Simulation summary

a 5-atom Au cluster on monolayer MoTe2 (lowest heaped or upright form) was studied in r2SCAN+rVV10, where its shortest Au-Au internuclear distance in the cluster equals 2.60 Å, its d_min(Te_surf) equals 2.61 Å, its cluster charge by Bader (QTAIM) partitioning equals -0.50 e, its Hirshfeld-partitioned net spin moment on the supported cluster equals 0.5 μB and its cluster adhesion energy referenced to the unrelaxed gas-phase cluster in its supported shape (positive means bound) equals 2.94 eV.
a 2-atom gold nucleus on the clean RuAl(110) surface (lowest flat-lying form) was studied in GGA-PBEsol, where its shortest Au-Au internuclear distance in the cluster equals 2.83 Å, its d_min(Al_surf) equals 2.56 Å, its cluster charge by Bader (QTAIM) partitioning equals -0.93 e, its Hirshfeld-partitioned net spin moment on the supported cluster equals 0.0 μB and its cluster adhesion energy referenced to the unrelaxed gas-phase cluster in its supported shape (positive means bound) equals 5.31 eV.